Simulation summary

Within PET-OMat-S (machine-learned potential), PtPd2Cu9 [P4/mmm] is found to have a mean atomic volume of 13 Å3/atom. Within EAM (force field), W5TaNi2 [P-4m2] (remark: without LO-TO splitting) is found to have a highest optical phonon frequency at Γ of 300 1/cm.